optB88-vdW//r2SCAN+rVV10 run on bare Mo(110), reaction InMe3 → InMe2* + Me* (InMe3 = trimethylindium) at a full inhibitor layer of butanethiol (bound by BuSH → C4H9S* + ½ H2; 5.9 per nm²), 1.54 nm² cell (remark: not checked against measurements; a higher saddle may lie on the way; from a constrained structure, not a true saddle; the inhibitors move aside, over an unknown barrier) finished: transition-state energy (relative to the separated reactants) = 1.95 eV, activation barrier (from the adsorbed state) = 2.49 eV
TASK on r2SCAN+rVV10 geometries run on parallel-plate capacitor of wurtzite-type AlN(0001) with both Au(111) plates grounded, single-domain film of 8 cation layers, abrupt interfaces, fcc-Au coherently strained to the film (remark: the same calculation in HSE06 missed its lab check; the electrode is strained by up to 6.6%) finished: electron barrier (interface that the polarization points away from) = 5.05 eV, electron barrier (interface that the polarization points toward) = 3.89 eV, hole barrier (interface that the polarization points away from) = 0.93 eV, hole barrier (interface that the polarization points toward) = 2.09 eV
rev-vdW-DF2 run on adsorbed SiF3N(CH3)2 on Co/Si-terminated CoSi(100) (remark: this method missed its lab check) finished: adsorption energy (negative if bound) = -0.90 eV, formation energy (against CH4(g), NH3(g), SiH4(g), HF(g) and H2(g)) = -3.48 eV
CCSD(T)//PBE0-D3(BJ) run on the gas-phase reaction Sc(OtBu)3 → Sc(OH)(OtBu)2 + Me2C=CH2 (remark: not checked against measurements) finished: activation enthalpy at 298 K (one step) = 275.9 kJ/mol
r2SCAN+rVV10 run on bare Cu(111), surface Cu atom (bonded to 9 Cu, and to Cl of the adsorbate; level with the adsorbate-free surface's top heavy atom; one of 4 alike) beside reacted POCl3 (split into Cl2OP (on Cu) and Cl (on Cu)), coverage 1.14 per nm² (remark: other products may be lower) finished: shortest bond length Cu-Cu = 2.46 Å, longest bond length Cu-Cu = 2.59 Å, bond length Cu-Cl (to the adsorbate) = 2.35 Å
rev-vdW-DF2//r2SCAN+rVV10 run on amorphous Al2O3 with 7.2 OH per nm², tetrakis(dimethylamido)hafnium adsorbed on a full inhibitor layer of butylphosphonic acid (bound by BuPO3H2 + OH* → PC4H10O3* + H2O; 5.4 per nm²), less one molecule per cell,, 1.11 nm² cell (remark: not checked against measurements; one patch of a glass that a learned potential made; the reference layer relaxed to a lower form; the slab has a lower form) finished: molecular adsorption energy (negative if bound) = -0.79 eV
r²SCAN run on amorphous InGaZnO4 (cooled at 3 K/ps), O atom (neighbours In at 2.10 Å (which has 5 O), In at 2.14 Å (6 O), In at 2.15 Å (6 O); 2.76 Å from the defect) at an O vacancy holding one H (charge +1; as H on metal; the missing O was bonded to 2 In and 1 Ga; nearest metals Ga at 1.9 Å, In at 2.0 Å, In at 2.4 Å, Ga at 3.3 Å and Zn at 3.4 Å) (remark: not checked against measurements; a learned potential made the glass; without the cell's charged background, about 0.2 eV higher per unit of positive charge; with the core hole its sign may differ) finished: initial-state O 1s binding-energy shift (relative to its element's mean in the defect-free film) = -0.13 eV, initial-state O 1s binding-energy shift (relative to the same atom without the defect) = 0.33 eV
ωB97M-V//r2SCAN+rVV10 run on HfCp2Me2 adsorbed on Si(100)-(2×1), with one H on each dimer atom, coverage 0.85 per nm², intact (remark: not checked against measurements) finished: adsorption energy (negative if bound) = -0.68 eV
GGA-PBEsol run on Hf0.5Zr0.5O2 (polar orthorhombic, No. 29) doped with Ta on 6.25% of cation sites and N on 3.12% of anion sites, zero pressure, one Hf15Zr15Ta2O62N2 SQS finished: mean static permittivity (at fixed strain) = 24.9, static permittivity along the long axis a (at fixed strain) = 21.8, static permittivity along b (at fixed strain) = 27.4, static permittivity along the polar axis c (at fixed strain) = 25.5
HISS + one-dimensional multiphonon theory with HSE06 coupling run on alpha-gallium nitride, scandium atom occupying a gallium lattice site complexed with a vacancy on the gallium sublattice, total magnetization (μB): 2 for q = -1, 1 for q = -2 (remark: from an extrapolated curve; such values missed their lab check badly, and real capture can be far faster) finished: direct multiphonon capture cross-section at 300 K (electron capture at charge -1) = 4.5e-22 cm²
rev-vdW-DF2 run on SiH3N(C(CH3)(NCH3))(CH3) on Ni/Si-terminated NiSi(111) (remark: some starts fell apart, so it may be short-lived) finished: C-C bond length within the adsorbate = 1.52 Å, N-Si bond length within the adsorbate = 1.86 Å, longest Si-H bond length within the adsorbate = 1.63 Å
GGA-PBEsol run on 180° ferroelectric domain wall parallel to (010) in the polar orthorhombic (Pca2_1) phase of HfO2, tetragonal mode not reversed, polar layers shifted ½ cell, strain ⊥ P: +3% along a, 0% along b (remark: not checked against measurements) finished: wall energy = 281.9 mJ/m², barrier for the whole wall to move one step (with oxygen staying in its cation tetrahedron) = 38.6 mJ/m², change in polarization across the wall (with oxygen staying in its cation tetrahedron) = 95.0 μC/cm²
optB86b-vdW on r2SCAN geometries run on hexagonal ZrB2 (zirconium diboride) [P6/mmm, #191], vacancy-mediated migration of ruthenium, Zr-site substitutional–vacancy pair, vacancy also on the Zr site (remark: the same calculation in r2SCAN missed its lab check; may not be converged with the cell's size; an upper bound) finished: activation energy of diffusion at a fixed vacancy concentration = 4.44 eV
ωB97X-D3(BJ) run on gaseous TaCl5(py)⁺, doublet, cation of: pentachloro(pyridine)tantalum finished: zero-point energy = 2.700 eV
PBE0-D3(BJ) run on gas-phase reaction NiCp(allyl) → Ni(allyl) + Cp finished: shortest Ni-C distance to the leaving ligand in the reactant = 2.065 Å, longest Ni-C distance to the leaving ligand in the reactant = 2.161 Å, total Wiberg-Mayer bond order to the leaving ligand = 0.86, Bader charge on the leaving ligand in the reactant = -0.36 e, electronic dissociation energy to unrelaxed fragments = 408 kJ/mol
DD-PBE0 on r2SCAN geometries run on interstitial Ru in amorphous HfAl2O5, q = +4, EF = Eg/2 above the VBM, average of the lowest-energy sites of all cells (remark: not checked against measurements; a learned potential made the glass; the glass settled further in some cells) finished: solution energy (against a free Ru atom) = -1.21 eV